First-principles data

Within HSE06, a neutral vacancy on the Pd sublattice (V_Pd) (site 4 of 4) in Pd₄Te₅S₃ [P3m1] (36-atom supercell, referenced to the pure elements) (remark: doubtful: it includes the strain energy of another functional's geometry) is found to have an energy of formation of 1.0 eV. A free-standing 2D crystal of SnGeSe₂ [P2₁/c] (1-layer) was studied in rVV10 (remark: doubtful: it relaxed to a cell whose proportions differ from the given one's by over 8%), where its E_vac − E_CBM equals 3.5 eV. The (10-10) surface of YAgAl4Ge2 [R-3m] (3.6 Å film) was studied in LDA (remark: doubtful: it includes the strain energy of another functional's geometry), where its surface energy γ equals 1.4 J/m². Within HSE06, the (010) surface of BiGaO3 [Pmc21] (17.6 Å film) is found to have a theoretical direct band gap of 2.948 eV. Within optB88-vdW, a (110) film of Zr2TiCu (about 11 Å thick) is found to have a N(E) within ~0.2 eV of EF of 1.266 states/eV per atom. Within r²SCAN, a neutral vacancy on the Se sublattice (V_Se) (next to 1 Sn and 2 Ti) in a sheet of TiSn₂Pt₂Se₁₀ (calculated in a cell of 30 atoms) is found to have a work function φ of 4.9 eV. Within r²SCAN, the (110) Ru₂GeSi surface [Fm3̄m] (thickness t = 8.4 Å) is found to have a surface energy γ of 1.5 J/m². A free-standing 2D crystal of ZrTe₂ [R3̄m] (4 ML) was studied in r2SCAN+D3(BJ), where its cleavage energy Ecl equals 0.3 J/m². Hf₄C₂AsS [P6̄m2] was studied in r²SCAN, where its heat of formation equals -1.3 eV per atom. Within EV93, a free-standing 2D crystal of WMoS₃Se [Cm] (1-layer) is found to have a theoretical bandgap energy of 1.6 eV. Within rVV10, Ni incorporated on the S sublattice (Ni_S) in beta-GaS [P6₃/mmc] (1 of 16 replaced) is found to have a substitutional energy of 2.8 eV. Zn incorporated on the Fe sublattice (Zn_Fe) in FePdNi₂N [P4/mmm] (1 of 6 replaced) was studied in GGA-PBEsol, where its length of lattice vector a equals 3.732 Å, its unit-cell edge length c equals 3.861 Å, its ⟨d⟩ from the doped site to its 2 NNs equals 2.123 Å and its relative change in volume per atom equals 0.737 %. Within GGA-PBEsol, PtPd₃Au₂ [P4/mmm] is found to have an average volume per atom of 15 Å³/atom. Within r2SCAN+D3(BJ), Sb incorporated on the S sublattice (Sb_S) (site 6 of 7) in NbW₃S₇Se [P3m1] (1 of 21 replaced) is found to have a length of lattice vector a of 3.237 Å, a unit-cell edge length c of 24.84 Å, a ⟨d⟩ from the doped site to its 3 NNs of 2.769 Å and a relative change in volume per atom of 1.248 %. Within r2SCAN+rVV10, Hg incorporated on the Au sublattice (Hg_Au) in Pd₃Au₂In₂ [R3̄m] (1 of 8 replaced) is found to have a N(E) within ~0.4 eV of EF of 0.330 states/eV per atom. the (112̄0) Sc₂SnN surface [R3̄m] (thickness t = 8.2 Å) was studied in optB88-vdW, where its N(E) within ~0.2 eV of EF equals 0.557 states/eV per atom. IrNi₇GeSi₇ [Pm] was studied in rMS-RPBEl (remark: doubtful: it includes the strain energy of another functional's geometry), where its heat of formation equals -0.5 eV per atom. Ga incorporated on the Pd sublattice (Ga_Pd) (site 2 of 2) in Na₂Pd₃O₄ [Immm] (1 of 12 replaced) was studied in GAM (remark: doubtful: it includes the strain energy of another functional's geometry), where its substitutional energy equals -2.0 eV. A neutral interstitial He atom (Heᵢ) in Ta₃Bi₂S₆ [P6₃/mcm] (44-atom supercell, referenced to the pure elements) was studied in GGA-PBEsol, where its energy of formation equals 0.3 eV. A neutral vacancy on the Sn sublattice (V_Sn) (next to 1 Ge and 3 Sn) in Sn₃Ge₃Si₂ [R3m] (calculated in a cell of 32 atoms) was studied in r2SCAN-L, where its N(E) within ~0.4 eV of EF equals 0.238 states/eV per atom. A neutral vacancy on the O sublattice (V_O) (3-fold site) in CaBi₂SnO₆ [R3] (calculated in a cell of 40 atoms) was studied in r²SCAN, where its theoretical max. energy gap near EF equals 2.179 eV and its theoretical energy of the lowest unoccupied state relative to the highest occupied state equals 2.179 eV. Within HSE06, Cd substituting for Cr in CrN [I4/mmm] (1 in 16) (remark: doubtful: it includes the strain energy of another functional's geometry) is found to have a substitutional energy of 5.6 eV. Within MS0, neutral Ge on the Co site (Ge_Co) (6-fold site) in Zr₄Co₇Ge₆ [Im3̄m] (34-atom supercell, referenced to the pure elements) (remark: doubtful: it includes the strain energy of another functional's geometry) is found to have an energy of formation of 3.4 eV. A neutral Se-on-Te antisite (next to 2 Mo and 1 W) in a sheet of WMo2Se3Te3 (27-atom cell) was studied in vdW-DF-C09, where its theoretical max. energy gap near EF equals 1.330 eV and its theoretical energy of the lowest unoccupied state relative to the highest occupied state equals 1.330 eV.